Ba incorporated on the Rb sublattice (Ba_Rb) in Rb2Cu2ZrS4 in P-1, no. 2 (substituted fraction x = 1/6) was studied in r2SCAN+SOC, where its ΔE_sub equals -1.03 eV.